Simulation summary

| compound | theory | remark | result |
|---|---|---|---|
| amorphous As39S61 | r²SCAN with HSE06's shift | a learned potential made the glass | refractive index at 1550 nm 2.416 |
| amorphous Al/La-doped SiO₂ (13 cation % Al and 10 cation % La) | r²SCAN+rVV10 | a learned potential made the glass; the cells have voids | harmonic heat capacity (100 K) 0.237 J/(g K); harmonic heat capacity (150 K) 0.367 J/(g K); harmonic heat capacity (200 K) 0.476 J/(g K); harmonic heat capacity (250 K) 0.566 J/(g K); harmonic heat capacity (300 K) 0.641 J/(g K); harmonic heat capacity (400 K) 0.754 J/(g K) |